Computed values

Task: estimate the r²SCAN result for an O atom (bonded to 1 In, 1 Ga and 1 Zn; 1.76 Å from the defect) at interstitial H (charge -1; as a hydroxyl; nearest metals Zn at 2.4 Å, Ga at 2.4 Å, In at 2.6 Å, In at 2.8 Å and Zn at 3.0 Å) in amorphous indium gallium zinc oxide with an atomic ratio of In:Ga:Zn = 2:1:3 (remark: not checked against measurements; a learned potential made the glass; metals trap two of the electrons, and in HSE06 such forms are almost never as stable as charge +1; without the cell's charged background, about 0.2 eV higher per unit of positive charge; with the core hole its sign may differ).
Answer: initial-state O 1s binding-energy shift (relative to its element's mean in the defect-free film) -0.05 eV and initial-state O 1s binding-energy shift (relative to the same atom without the defect) 0.09 eV

Task: estimate the r²SCAN result for an O atom (bonded to 1 In and 2 Ga; 3.83 Å from the defect) at an O vacancy holding two H (charge 0; as two H on metals; the missing O was bonded to 3 Ga; nearest metals Ga at 2.0 Å, Ga at 2.1 Å, Ga at 2.5 Å, Ga at 3.4 Å and In at 3.5 Å) in amorphous In-Ga oxide (In:Ga = 1:5) (remark: not checked against measurements; a learned potential made the glass; with the core hole its sign may differ).
Answer: initial-state O 1s binding-energy shift (relative to its element's mean in the defect-free film) -0.32 eV and initial-state O 1s binding-energy shift (relative to the same atom without the defect) -0.11 eV

Task: estimate the r²SCAN result for an O atom (bonded to 4 Zn; 2.58 Å from the defect) at interstitial H (charge +1; as a hydroxyl; nearest metals Zn at 2.2 Å, Ga at 2.3 Å, Zn at 2.4 Å, Zn at 2.6 Å and Ga at 2.6 Å) in amorphous oxide of Ga and Zn in the atomic ratio 1:1 (remark: not checked against measurements; a learned potential made the glass; without the cell's charged background, about 0.2 eV higher per unit of positive charge; with the core hole its sign may differ).
Answer: initial-state O 1s binding-energy shift (relative to its element's mean in the defect-free film) 0.00 eV and initial-state O 1s binding-energy shift (relative to the same atom without the defect) 0.32 eV

Task: estimate the r²SCAN result for an O atom (bonded to 3 In; 3.61 Å from the defect) at an O vacancy with one H 4.4 Å away (charge +1; as H on metal; the missing O was bonded to 1 In and 2 Ga; the metals nearest to the vacant site are Ga at 2.1 Å, Ga at 2.5 Å, In at 2.7 Å, In at 3.1 Å and Ga at 3.2 Å) in amorphous oxide of In and Ga in the atomic ratio 2:1 (remark: not checked against measurements; a learned potential made the glass; without the cell's charged background, about 0.2 eV higher per unit of positive charge; with the core hole its sign may differ).
Answer: initial-state O 1s binding-energy shift (relative to its element's mean in the defect-free film) -0.45 eV and initial-state O 1s binding-energy shift (relative to the same atom without the defect) -0.03 eV

Q: What does r²SCAN give for an O atom (bonded to 4 In; 2.56 Å from the defect) at interstitial H (charge -1; as H on metal; nearest metals In at 2.0 Å, In at 2.1 Å, In at 2.4 Å, In at 2.8 Å and In at 3.3 Å) in In2O3 (amorphous) (remark: not checked against measurements; a learned potential made the glass; usually not the lowest form at this charge; without the cell's charged background, about 0.2 eV higher per unit of positive charge; with the core hole its sign may differ)?
A: The initial-state O 1s binding-energy shift (relative to its element's mean in the defect-free film) is -0.03 eV and the initial-state O 1s binding-energy shift (relative to the same atom without the defect) is -0.25 eV.

Task: estimate the r²SCAN result for an O atom (bonded to 2 Ga and 1 Zn; 3.06 Å from the defect) at interstitial H (charge +1; as a hydroxyl; nearest metals Ga at 2.3 Å, Zn at 2.6 Å, Zn at 2.6 Å, Ga at 3.0 Å and Zn at 3.3 Å) in amorphous Ga-Zn oxide (Ga:Zn = 2:1) (remark: not checked against measurements; a learned potential made the glass; without the cell's charged background, about 0.2 eV higher per unit of positive charge; with the core hole its sign may differ).
Answer: initial-state O 1s binding-energy shift (relative to its element's mean in the defect-free film) -0.33 eV and initial-state O 1s binding-energy shift (relative to the same atom without the defect) -0.06 eV

Task: estimate the r²SCAN result for an O atom (bonded to 4 Ga; 3.84 Å from the defect) at interstitial H (charge -1; as a hydroxyl; nearest metals Zn at 2.3 Å, Ga at 2.3 Å, Ga at 2.4 Å, Ga at 2.7 Å and Ga at 3.0 Å) in amorphous oxide of Ga and Zn in the atomic ratio 5:1 (remark: not checked against measurements; a learned potential made the glass; metals trap two of the electrons; includes a lasting rearrangement of the glass; without the cell's charged background, about 0.2 eV higher per unit of positive charge; with the core hole its sign may differ).
Answer: initial-state O 1s binding-energy shift (relative to its element's mean in the defect-free film) -0.26 eV and initial-state O 1s binding-energy shift (relative to the same atom without the defect) -0.03 eV

Task: estimate the r²SCAN result for an O atom (bonded to 1 In, 1 Ga and 1 Zn; 3.68 Å from the defect) at interstitial H (charge -1; as a hydroxyl; nearest metals Zn at 2.5 Å, Ga at 2.5 Å, Ga at 2.6 Å, Zn at 2.9 Å and Ga at 3.1 Å) in amorphous indium gallium zinc oxide with an atomic ratio of In:Ga:Zn = 1:2:1 (remark: not checked against measurements; a learned potential made the glass; it may ionize in a larger cell; metals trap two of the electrons, and in HSE06 such forms are almost never as stable as charge +1; includes a lasting rearrangement of the glass; without the cell's charged background, about 0.2 eV higher per unit of positive charge; with the core hole its sign may differ).
Answer: initial-state O 1s binding-energy shift (relative to its element's mean in the defect-free film) -0.12 eV and initial-state O 1s binding-energy shift (relative to the same atom without the defect) -0.18 eV

Q: What does r²SCAN give for an O atom (bonded to 1 Ga and 2 Zn; 3.63 Å from the defect) at an O vacancy with one H 2.8 Å away (charge -1; as H on metal; the missing O was bonded to 3 In; the metals nearest to the vacant site are In at 1.9 Å, In at 2.0 Å, In at 2.5 Å, In at 3.1 Å and In at 3.2 Å) in amorphous indium gallium zinc oxide with an atomic ratio of In:Ga:Zn = 4:2:3 (remark: not checked against measurements; a learned potential made the glass; metals trap two of the electrons, and in HSE06 such forms are almost never as stable as charge +1; without the cell's charged background, about 0.2 eV higher per unit of positive charge; with the core hole its sign may differ)?
A: The initial-state O 1s binding-energy shift (relative to its element's mean in the defect-free film) is -0.30 eV and the initial-state O 1s binding-energy shift (relative to the same atom without the defect) is -0.12 eV.

Q: What does r²SCAN give for an O atom (bonded to 3 In and 1 Zn; 3.34 Å from the defect) at an O vacancy (charge +2; the missing O was bonded to 4 In; nearest metals In at 1.8 Å, In at 2.4 Å, In at 2.9 Å, In at 3.0 Å and Zn at 3.2 Å) in amorphous oxide of In and Zn in the atomic ratio 5:1 (remark: not checked against measurements; a learned potential made the glass; without the cell's charged background, about 0.2 eV higher per unit of positive charge; with the core hole its sign may differ)?
A: The initial-state O 1s binding-energy shift (relative to its element's mean in the defect-free film) is -0.08 eV and the initial-state O 1s binding-energy shift (relative to the same atom without the defect) is -0.04 eV.

Q: What does r²SCAN give for an O atom (bonded to 2 Ga and 2 Zn; 3.89 Å from the defect) at an O vacancy holding one H (charge +1; as H on metal; the missing O was bonded to 2 In and 2 Ga; nearest metals Ga at 1.9 Å, Ga at 2.4 Å, In at 2.4 Å, In at 2.8 Å and In at 3.4 Å) in amorphous indium gallium zinc oxide with an atomic ratio of In:Ga:Zn = 2:3:1 (remark: not checked against measurements; a learned potential made the glass; without the cell's charged background, about 0.2 eV higher per unit of positive charge; with the core hole its sign may differ)?
A: The initial-state O 1s binding-energy shift (relative to its element's mean in the defect-free film) is 0.58 eV and the initial-state O 1s binding-energy shift (relative to the same atom without the defect) is -0.06 eV.

Task: estimate the r²SCAN result for an O atom (bonded to 2 In and 1 Zn; 3.12 Å from the defect) at an O vacancy with one H 3.5 Å away (charge -1; as H on metal; the missing O was bonded to 1 In, 1 Ga and 1 Zn; the metals nearest to the vacant site are Zn at 1.7 Å, In at 1.9 Å, In at 2.4 Å, Zn at 3.3 Å and In at 3.4 Å) in amorphous indium gallium zinc oxide with an atomic ratio of In:Ga:Zn = 2:1:2 (remark: not checked against measurements; a learned potential made the glass; it may ionize in a larger cell; metals trap two of the electrons, and in HSE06 such forms are almost never as stable as charge +1; without the cell's charged background, about 0.2 eV higher per unit of positive charge; with the core hole its sign may differ).
Answer: initial-state O 1s binding-energy shift (relative to its element's mean in the defect-free film) -0.67 eV and initial-state O 1s binding-energy shift (relative to the same atom without the defect) -0.03 eV